crystal	symmetry	case	functional	remark	result
tetragonal InCd2Sc3	P4/mmm, #123	-	PBEsol	-	DOS within ~0.2 eV of E_F 1.004 states/eV per atom; isotropic shear modulus μ (Hill approximation) 31.58 GPa; aggregate Young's modulus Y (VRH) 83.26 GPa; c11 91.48 GPa; c12 67.18 GPa; c13 70.67 GPa
hexagonal ScP	P-6m2, #187	uniaxially strained by +3% along [11-20]	HSE12	-	DOS within ~0.2 eV of E_F 0.050 states/eV per atom
rhombohedral FeMn3Hf2	R-3m, #166	-	BEEF-vdW	doubtful: the average over energy may be far from the value at the Fermi level itself, and can even change the other way	DOS within ~0.2 eV of E_F 0.899 states/eV per atom
InGa2TiP4	P-42m	on the lattice of InGa2AlP4	PBEsol	-	DOS within ~0.2 eV of E_F 0.434 states/eV per atom; spin polarization near the Fermi level 55.38 %; highest spin magnetic moment among all atomic sites 0.519 μB